Calculated properties

Calculations on a (0 1 0)-oriented PtPdSe4 surface (P21/c) (t_film = 5.9 Å) with DFT (PBE) (remark: doubtful: it includes the strain energy of another functional's geometry) yield a surface energy per unit area of 0.30 J/m².
With DFT (r2SCAN), we obtain for In on the Sn site (In_Sn) (6-fold site) in tin(IV) nitride (I41/amd) (substitution level 1/12) a total spin moment per cell of 0.998 μ_B and a largest atomic spin magnetic moment of 0.105 μ_B.
Calculations on As on the O site (As_O) (next to 1 Nb and 2 W) in Nb2WMoO8 (Pmmm) (x_As = 4.17%) with DFT (PBEsol) yield an a-axis length of 2.846 Å, a lattice constant b of 6.912 Å, a length of lattice vector c of 7.125 Å, an average distance from the dopant site to its 3 nearest neighbors of 2.369 Å and a volume change per atom of 3.358 %.
Calculations on a (1 0 0)-oriented Sc2In2AlN5 surface (C2/m) (t_film = 9.1 Å) with DFT (r2SCAN) yield a WF of 5.14 eV.
Calculations on the (11-20) surface of GaAlN2 (P3m1) (6.3 Å film) with DFT (PBE) yield a surface energy per unit area of 1.88 J/m².
Calculations on a (1 0 0)-oriented indium(I) chloride surface (Cmcm) (t_film = 6.4 Å) with DFT (r2SCAN) yield a surface energy per unit area of 0.18 J/m².
With DFT (PBEsol), we obtain for P substituting for B in CrB (Cmcm) (1 in 12) an a-axis length of 2.917 Å, a lattice constant b of 7.811 Å, a length of lattice vector c of 2.954 Å, an average distance from the dopant site to its 2 nearest neighbors of 1.963 Å and a volume change per atom of 3.357 %.
With PET-MAD-S 1.6 (machine-learned potential), we obtain for a (11-20)-oriented AgAl surface (P-6m2) (t_film = 8.9 Å) a surface energy per unit area of 1.03 J/m².